First-principles data

Ca2Rh4IrB4 (Fmmm) | r2SCAN | average Ca Bader charge: 1.43 e | average Rh Bader charge: -0.44 e | average Ir Bader charge: -0.86 e | average B Bader charge: -0.06 e
Ba₂NiReO₆ (Fm3̄m) | r2SCAN+U | average Ba Bader charge: 1.60 e | average Ni Bader charge: 1.39 e | average Re Bader charge: 2.77 e | average O Bader charge: -1.23 e
La₃Fe₂Ru₄ (P1̄) | r2SCAN | average La Bader charge: 1.20 e | average Fe Bader charge: 0.00 e | average Ru Bader charge: -0.90 e
Na₂BiSbSe₄ (I4̄m2) | r2SCAN+rVV10 | average Na Bader charge: 0.85 e | average Bi Bader charge: 1.17 e | average Sb Bader charge: 1.00 e | average Se Bader charge: -0.97 e
Hf₃Nb₂Sn₃ (P6₃/mcm) | r2SCAN | average Hf Bader charge: 1.11 e | average Nb Bader charge: 0.51 e | average Sn Bader charge: -1.45 e
K₃LiPa₃S₈ (R3̄m) | r2SCAN+rVV10 | average K Bader charge: 0.82 e | average Li Bader charge: 0.91 e | average Pa Bader charge: 2.22 e | average S Bader charge: -1.26 e
Zr₁₀Ga₆C (P3̄1m) | r2SCAN | average Zr Bader charge: 1.24 e | average Ga Bader charge: -1.69 e | average C Bader charge: -2.22 e
TaMn₂Co₃ (Cmmm) | r2SCAN | average Ta Bader charge: 1.09 e | average Mn Bader charge: 0.46 e | average Co Bader charge: -0.67 e
HfNiCuIn (F4̄3m) | r2SCAN | average Hf Bader charge: 1.50 e | average Ni Bader charge: -0.90 e | average Cu Bader charge: -0.59 e | average In Bader charge: -0.01 e
SrAg₈In₄ (I4/mmm) | r2SCAN | average Sr Bader charge: 1.41 e | average Ag Bader charge: -0.26 e | average In Bader charge: 0.16 e
Sr₂Pd₆P₃ (P6̄2m) | r2SCAN | average Sr Bader charge: 1.41 e | average Pd Bader charge: -0.24 e | average P Bader charge: -0.45 e
6H-CsNiF₃ (P6₃/mmc) | r2SCAN+U | average Cs Bader charge: 0.92 e | average Ni Bader charge: 1.48 e | average F Bader charge: -0.80 e